Simulation summary

AgHTe (P21/m); optB88-vdW; calculated E_gap: 0.00 eV
Ba4Hf3SnO12 (P4/mmm); HSE06; calculated E_gap: 4.42 eV
NbIr4 (I4/m); PBEsol; calculated E_gap: 0.00 eV
TiZrSb (I4/mmm); HSE06; calculated E_gap: 0.00 eV
CsKPbF6 (P3m1), -3% biaxial strain in the (0001) plane, other dimensions held; PBEsol; calculated E_gap: 3.65 eV
PbFeO3 (Pm-3m); optB88-vdW; calculated E_gap: 0.00 eV
Al4NP3 (Amm2); HSE06; calculated E_gap: 0.50 eV
Ta (Im-3m), +2% uniaxial strain along [001], other dimensions held; PBEsol; calculated E_gap: 0.00 eV [experimental value: unstrained Ta (Im-3m): band gap = 0 eV (a metal, no gap)]